DFT results

Within r2SCAN+rVV10, CoBSe3 (C2/m) is found to have a volume per atom of 16.4 Å³ per atom.
CuSn2Bi3 (No. 143) was studied in r2SCAN+rVV10, where its volume per atom equals 31.1 Å³ per atom.
Within DFT (r2SCAN), CaMgCo2Cu2 (No. 44) is found to have a volume per atom of 15.1 Å³ per atom.
FeGa (P63/mmc) was studied in DFT (r2SCAN), where its maximum magnetic moment on an individual atom equals 2.75 Bohr magnetons, its μ_0M equals 0.00 T, its absolute spin polarisation at the Fermi level equals 0.00 % and its E(lowest non-FM order) − E(FM) equals -49 meV per magnetic atom.
Hg2Os2O7 pyrochlore was studied in DFT (r2SCAN), where its volume per atom equals 12.4 Å³ per atom.
CuPt-ordered InGaP2 (No. 160) was studied in DFT (r2SCAN), where its volume per atom equals 23.0 Å³ per atom.
Within r2SCAN+U, CeMoO3 (No. 62) is found to have an energy of the lowest non-altermagnetic order relative to the lowest altermagnetic order of 0.0 meV per magnetic atom.
Within DFT (r2SCAN), GeMoO4 (No. 7) is found to have a maximum magnetic moment on an individual atom of 0.23 Bohr magnetons, a μ_0M of 0.00 T and an absolute spin polarisation at the Fermi level of 0.00 %.
YMn2Ga2 (No. 139) was studied in DFT (r2SCAN), where its maximum magnetic moment on an individual atom equals 3.74 Bohr magnetons, its μ_0M equals 0.00 T, its absolute spin polarisation at the Fermi level equals 0.00 % and its E(lowest non-FM order) − E(FM) equals -153 meV per magnetic atom.
Within derived from r2SCAN and from the RPA on formation and cohesion (on r2SCAN's orbitals), CaYPt2 (No. 63) is found to have an abs(ΔE_f(RPA) − ΔE_f(DFT)) of 0.07 eV per atom.
Within DFT (r2SCAN), Mn3Ru3Sn2Ge (P-62m) is found to have a volume per atom of 16.0 Å³ per atom.
Within r2SCAN+rVV10, CsHgSI (No. 11) is found to have a ρ of 5.73 g/cm³, an E_compound − E_competing phases of 102 meV atom⁻¹ and a cohesion energy of 2.43 eV per atom.
Within DFT (r2SCAN), CoGa6O (No. 4) is found to have a volume per atom of 16.3 Å³ per atom.
Within DFT (r2SCAN), Ge2WO5 (No. 5) is found to have a calculated band gap of 1.21 eV.
Fe2ScSbS5 (No. 12) was studied in HSE06+D3, where its maximum magnetic moment on an individual atom equals 3.51 Bohr magnetons, its μ_0M equals 0.00 T and its E(lowest non-FM order) − E(FM) equals -42 meV per magnetic atom.
Within DFT (r2SCAN), CoNb2N3 (No. 193) is found to have a maximum magnetic moment on an individual atom of 2.15 Bohr magnetons, a μ_0M of 0.00 T, an absolute spin polarisation at the Fermi level of 0.00 % and an E(lowest non-FM order) − E(FM) of -34 meV per magnetic atom.